wurtzite GaN with Mg on 8.33% of the cation sites and Zr on 8.33% of the cation sites, (0001) film at -2% biaxial strain, one quasi-random Ga40Mg4Zr4N48 cell
functional: r2SCAN+rVV10
remark: not checked against measurements
kt²: 2.2 %

wz-GaN with a cation-site Fe concentration of 25%, 0 GPa, Ga₃₆Fe₁₂N₄₈ quasirandom supercell, single configuration
functional: HSE
remark: not checked against measurements; an electronic state is unsure
kt²: 1.7 %